Compound & Space group & Case & Functional & Computed energy gap between occupied and unoccupied states [eV] \\
\hline
hafnium zirconium selenide HfZrSe4 & P-3m1, #164 & Cl substitutional on Se (Cl_{Se}) (site 4 of 4), 1 in 24 & DFT (LDA) & 0.000 \\
W3MoSe7Te & Cm & neutral Se vacancy (site 5 of 7), 24-atom cell & GFN1-xTB (tight binding) & 0.039 \\
calcium magnesium silicide & Pnma, #62 & neutral antisite Mg on the Ca sublattice (Mg_{Ca}), 24-atom cell & DFT-PBEsol & 0.000 \\
Sn3Ge3Si4 & Cm & neutral Sn vacancy (next to 4 Si), 30-atom cell & DFT-PBEsol & 0.000 \\